{"formula": "gaseous RuF2Cl2⁺", "case": "doublet, cation of: dichlorodifluororuthenium", "xc": "ωB97M-V//ωB97X-D3(BJ)", "electronic energy of the quartet relative to the doublet [eV]": 0.21}
{"formula": "amorphous Si3N4 with 4.3 NH2 and 4.3 NH per nm²", "case": "reaction N-H* + HfCl4 → N-HfCl3* + HCl at a full inhibitor layer of 1,2,4-triazole (bound by triazole + NH2* → C2H2N3* + NH3; 3.4 per nm²), less one molecule per cell,, 1.16 nm² cell", "xc": "optB88-vdW//r2SCAN+rVV10", "remark": "not checked against measurements; its edge-sharing tetrahedra may be unusually reactive; one patch of a glass that a learned potential made; the slab has a lower form", "reaction energy (from the separated reactants to the adsorbed products) [eV]": 0.21, "reaction energy (from the separated reactants to the separated products) [eV]": 0.50}